DFT results

PBE run on perovskite SrSnO₃ (space group Pnma) finished: ΔE_f = -2.2 eV per atom
HSE06@PBE run on alpha-cristobalite SiO₂(001) slab, 8.9 Å film finished: conduction band minimum below the vacuum level = 4.0 eV; vs observed: SiO2 (phase not stated): electron affinity 0.9 eV
r2SCAN+D3(BJ) run on hexagonal In₂TeSe (space group P6₃mc), cadmium incorporated on the indium sublattice (Cd_In) (next to 1 In and 3 Se), 1 in 16 finished: length of lattice vector a = 4.191 Å, length of lattice vector c = 17.19 Å, ⟨d⟩ from the doped site to its 4 NNs = 2.705 Å, volumetric strain based on volume per atom = -1.116 %
PET-MAD-S 1.6+D3(BJ) (machine-learned potential) run on CuPt-ordered InAlP₂(112̄0) slab (space group R3m), 12.1 Å film finished: specific surface energy = 0.9 J/m²
PBE run on Hf3Si3N8 (space group R3) finished: calculated largest E_g near the Fermi energy = 2.811 eV, calculated energy gap between occupied and unoccupied states = 2.811 eV
PBE run on PtAgCu3 (space group R3m), (11-20) surface, 8.2 Å film finished: work function = 4.5 eV
PBEsol run on Si₃H, two-dimensional (2D) nanosheet, with Cl for the outermost H finished: average nearest-neighbour interatomic distance = 2.212 Å, thickness between the outermost atoms = 11.17 Å, distance from a substituent to the closest unsubstituted atom of the slab = 2.070 Å
rVV10 run on Ti2PbBiO6 (space group R3) finished: length of lattice vector a = 5.217 Å, length of lattice vector c = 19.30 Å, D_calc = 6.659 g/cc, average nearest-neighbour interatomic distance = 2.023 Å, mean interlayer d-spacing = 6.432 Å
PBE run on tetragonal GeSc₂S₄ (space group I4̄m2) finished: calculated band gap = 0.3 eV
PBEsol run on orthorhombic PbGe₃O₈ (space group Immm) finished: length of lattice vector a = 6.043 Å, b lattice parameter = 6.399 Å, length of lattice vector c = 6.565 Å
WC run on rutile WO₂(100) slab, 5.0 Å film finished: work function = 6.1 eV; vs observed: WO2 (P21/c): work function 4.95 eV
PBEsol run on rhombohedral InAl₄P₅(112̄0) slab (space group R3m), 3.9 Å film finished: conduction band minimum below the vacuum level = 3.8 eV
r2SCAN run on orthorhombic TiW(100) slab (space group Cmmm), 6.3 Å film finished: specific surface energy = 2.9 J/m²
PBEsol run on orthorhombic GaAlN₂(010) slab (space group Pmc2₁), 16.3 Å film finished: calculated direct band gap = 2.471 eV
r2SCAN run on WTiO4 (space group I-4m2) finished: density of states N(E) averaged over approximately E_F ± 0.2 eV = 0.324 states/eV per atom
PBEsol run on monoclinic HfGe₃O₈ (space group P2/m) finished: average bond length from Ge to its 6 closest atoms = 1.914 Å